Simulation summary

We ran r²SCAN on Ba2Zn(PO4)2 (space group C2/m) and found that its O 2p electron count per atom (filled states) is 5.2 and its centre of gravity of the occupied O 2p states with respect to the top of the valence band is -2.69 eV.

When orthorhombic Te2SO4F6 (space group P2_12_12_1, no. 19) is calculated with r²SCAN, the Te 5s electron count per atom (filled states) is 1.6, the centre of gravity of the occupied Te 5s states with respect to the top of the valence band is -8.11 eV, the Te 5p electron count per atom (filled states) is 1.5, the centre of gravity of the occupied Te 5p states with respect to the top of the valence band is -5.11 eV, the S 3p electron count per atom (filled states) is 1.2 and the centre of gravity of the occupied S 3p states with respect to the top of the valence band is -6.02 eV.

When orthorhombic Ba-Pd-Sn compound Ba3Pd2Sn2 (space group Pbcm, no. 57) is calculated with r²SCAN, the Ba 5p electron count per atom (filled states) is 6.0, the centre of gravity of the occupied Ba 5p states with respect to the Fermi energy is -13.89 eV, the Pd 4d electron count per atom (filled states) is 9.5, the centre of gravity of the occupied Pd 4d states with respect to the Fermi energy is -2.75 eV, the Sn 5s electron count per atom (filled states) is 1.6 and the centre of gravity of the occupied Sn 5s states with respect to the Fermi energy is -7.01 eV.

We ran r²SCAN on PdRhF6 (space group R-3) and found that its Pd 4d electron count per atom (filled states) is 8.0, its centre of gravity of the occupied Pd 4d states with respect to the top of the valence band is -3.01 eV, its Rh 4d electron count per atom (filled states) is 6.9, its centre of gravity of the occupied Rh 4d states with respect to the top of the valence band is -2.57 eV, its F 2p electron count per atom (filled states) is 5.5 and its centre of gravity of the occupied F 2p states with respect to the top of the valence band is -4.68 eV.

When monoclinic Nb-W-Mo compound Nb3WMo (space group C2/m, no. 12) is calculated with r²SCAN, the Nb 4d electron count per atom (filled states) is 4.2, the centre of gravity of the occupied Nb 4d states with respect to the Fermi energy is -1.93 eV, the W 5d electron count per atom (filled states) is 4.9, the centre of gravity of the occupied W 5d states with respect to the Fermi energy is -2.11 eV, the Mo 4d electron count per atom (filled states) is 5.3 and the centre of gravity of the occupied Mo 4d states with respect to the Fermi energy is -2.07 eV.

When orthorhombic Sr-Au-Al compound Sr2AuAl3 (space group Fmmm, no. 69) is calculated with r²SCAN, the Au 5d electron count per atom (filled states) is 9.7, the centre of gravity of the occupied Au 5d states with respect to the Fermi energy is -4.76 eV, the Al 3p electron count per atom (filled states) is 2.6 and the centre of gravity of the occupied Al 3p states with respect to the Fermi energy is -1.91 eV.

When orthorhombic Rb4Au2AsP (space group Amm2, no. 38) is calculated with r2SCAN+rVV10, the Rb 4p electron count per atom (filled states) is 6.0, the centre of gravity of the occupied Rb 4p states with respect to the top of the valence band is -12.34 eV, the Au 5d electron count per atom (filled states) is 9.7, the centre of gravity of the occupied Au 5d states with respect to the top of the valence band is -3.97 eV, the As 4s electron count per atom (filled states) is 1.8 and the centre of gravity of the occupied As 4s states with respect to the top of the valence band is -9.99 eV.

When orthorhombic CuNiSbSe3 (space group P2_12_12_1, no. 19) is calculated with r²SCAN, the Sb 5p electron count per atom (filled states) is 2.6, the Se 4p electron count per atom (filled states) is 4.6 and the centre of gravity of the occupied Se 4p states with respect to the top of the valence band is -3.65 eV.

When monoclinic Y-Ni-Sn compound Y2NiSn3 (space group Cm, no. 8) is calculated with r²SCAN, the Sn 5p electron count per atom (filled states) is 2.8 and the centre of gravity of the occupied Sn 5p states with respect to the Fermi energy is -2.93 eV.

We ran r2SCAN+U on KMnPO3F3 (space group P21/c) and found that its O 2p electron count per atom (filled states) is 5.1, its centre of gravity of the occupied O 2p states with respect to the top of the valence band is -3.51 eV, its F 2p electron count per atom (filled states) is 5.6 and its centre of gravity of the occupied F 2p states with respect to the top of the valence band is -4.41 eV.

We ran r²SCAN on rhombohedral thallium lead manganese oxide Tl2PbMnO6 (space group R3, no. 146) and found that its Tl 6s electron count per atom (filled states) is 0.8, its centre of gravity of the occupied Tl 6s states with respect to the top of the valence band is -6.02 eV, its Tl 6p electron count per atom (filled states) is 0.7, its centre of gravity of the occupied Tl 6p states with respect to the top of the valence band is -3.93 eV, its Pb 6s electron count per atom (filled states) is 1.7 and its centre of gravity of the occupied Pb 6s states with respect to the top of the valence band is -5.83 eV.

When trigonal lanthanum yttrium iridium oxide LaYIrO6 (space group P-31c, no. 163) is calculated with r²SCAN, the Ir 5d electron count per atom (filled states) is 6.0, the centre of gravity of the occupied Ir 5d states with respect to the top of the valence band is -5.01 eV, the O 2p electron count per atom (filled states) is 4.8 and the centre of gravity of the occupied O 2p states with respect to the top of the valence band is -2.65 eV.

We ran r²SCAN on tetragonal europium ruthenium phosphide EuRu2P2 (space group I4/mmm, no. 139) and found that its Eu 5d electron count per atom (filled states) is 1.6, its Eu 4f electron count per atom (filled states) is 6.8, its centre of gravity of the occupied Eu 4f states with respect to the Fermi energy is -0.46 eV, its Ru 4d electron count per atom (filled states) is 7.4, its centre of gravity of the occupied Ru 4d states with respect to the Fermi energy is -3.15 eV and its P 3p electron count per atom (filled states) is 3.3.

We ran r2SCAN+rVV10 on triclinic C8H32N4O16P4 (space group P-1, no. 2) and found that its O 2p electron count per atom (filled states) is 5.0, its centre of gravity of the occupied O 2p states with respect to the top of the valence band is -2.47 eV, its N 2p electron count per atom (filled states) is 3.7 and its centre of gravity of the occupied N 2p states with respect to the top of the valence band is -6.12 eV.

When La4Sb2TeS (space group Imma) is calculated with r2SCAN+rVV10, the La 5d electron count per atom (filled states) is 2.1, the La 4f electron count per atom (filled states) is 0.2, the centre of gravity of the occupied La 4f states with respect to the Fermi energy is -2.03 eV, the Sb 5s electron count per atom (filled states) is 1.5, the centre of gravity of the occupied Sb 5s states with respect to the Fermi energy is -9.18 eV and the Sb 5p electron count per atom (filled states) is 3.7.

When monoclinic rhodium tin arsenide Rh2SnAs (space group P2_1/c, no. 14) is calculated with r²SCAN, the As 4s electron count per atom (filled states) is 1.6, the centre of gravity of the occupied As 4s states with respect to the Fermi energy is -12.24 eV, the As 4p electron count per atom (filled states) is 3.3 and the centre of gravity of the occupied As 4p states with respect to the Fermi energy is -4.80 eV.

When orthorhombic Sr-La-In compound SrLaIn2 (space group Pmmm, no. 47) is calculated with r²SCAN, the La 5d electron count per atom (filled states) is 2.2, the centre of gravity of the occupied La 5d states with respect to the Fermi energy is -1.75 eV, the La 4f electron count per atom (filled states) is 0.1, the centre of gravity of the occupied La 4f states with respect to the Fermi energy is -0.92 eV, the In 5s electron count per atom (filled states) is 1.3 and the centre of gravity of the occupied In 5s states with respect to the Fermi energy is -5.15 eV.

We ran r²SCAN on orthorhombic lithium thallium lead oxide LiTlPbO4 (space group Imma, no. 74) and found that its Pb 6p electron count per atom (filled states) is 0.9, its centre of gravity of the occupied Pb 6p states with respect to the top of the valence band is -3.08 eV, its O 2p electron count per atom (filled states) is 4.9 and its centre of gravity of the occupied O 2p states with respect to the top of the valence band is -1.85 eV.

When tetragonal Y2Sc2Si2O (space group I4/mmm, no. 139) is calculated with r²SCAN, the Y 4d electron count per atom (filled states) is 2.0, the centre of gravity of the occupied Y 4d states with respect to the Fermi energy is -2.32 eV, the Sc 3d electron count per atom (filled states) is 1.8, the centre of gravity of the occupied Sc 3d states with respect to the Fermi energy is -3.08 eV, the Si 3p electron count per atom (filled states) is 3.4 and the centre of gravity of the occupied Si 3p states with respect to the Fermi energy is -2.43 eV.

We ran r²SCAN on Ba3Y2WO9 (space group Immm) and found that its Ba 5p electron count per atom (filled states) is 5.9, its centre of gravity of the occupied Ba 5p states with respect to the top of the valence band is -11.58 eV, its Y 4d electron count per atom (filled states) is 1.3, its centre of gravity of the occupied Y 4d states with respect to the top of the valence band is -2.63 eV, its W 5d electron count per atom (filled states) is 3.1 and its centre of gravity of the occupied W 5d states with respect to the top of the valence band is -4.80 eV.

We ran r²SCAN on rhombohedral Y-Mg-Au-Ga compound YMgAu4Ga2 (space group R-3m, no. 166) and found that its Y 4d electron count per atom (filled states) is 2.1, its centre of gravity of the occupied Y 4d states with respect to the Fermi energy is -2.81 eV, its Au 5d electron count per atom (filled states) is 9.7, its centre of gravity of the occupied Au 5d states with respect to the Fermi energy is -5.12 eV, its Ga 4s electron count per atom (filled states) is 1.4 and its centre of gravity of the occupied Ga 4s states with respect to the Fermi energy is -6.58 eV.

We ran r2SCAN+U on monoclinic lithium molybdenum oxide Li5MoO5 (space group C2/m, no. 12) and found that its Mo 4d electron count per atom (filled states) is 3.5, its centre of gravity of the occupied Mo 4d states with respect to the top of the valence band is -4.97 eV, its O 2p electron count per atom (filled states) is 5.2 and its centre of gravity of the occupied O 2p states with respect to the top of the valence band is -3.49 eV.

We ran r²SCAN on triclinic Ce4Ga2O4S5 (space group P1, no. 1) and found that its Ce 5d electron count per atom (filled states) is 1.4, its centre of gravity of the occupied Ce 5d states with respect to the Fermi energy is -4.27 eV, its Ce 4f electron count per atom (filled states) is 1.0, its centre of gravity of the occupied Ce 4f states with respect to the Fermi energy is -1.30 eV, its Ga 4s electron count per atom (filled states) is 1.2 and its centre of gravity of the occupied Ga 4s states with respect to the Fermi energy is -5.76 eV.

We ran r²SCAN on rhombohedral La-Ti-Zn compound LaTi2Zn9 (space group R-3m, no. 166) and found that its La 5d electron count per atom (filled states) is 3.3, its centre of gravity of the occupied La 5d states with respect to the Fermi energy is -2.45 eV, its La 4f electron count per atom (filled states) is 0.2, its centre of gravity of the occupied La 4f states with respect to the Fermi energy is -1.52 eV, its Ti 3d electron count per atom (filled states) is 3.1 and its centre of gravity of the occupied Ti 3d states with respect to the Fermi energy is -1.18 eV.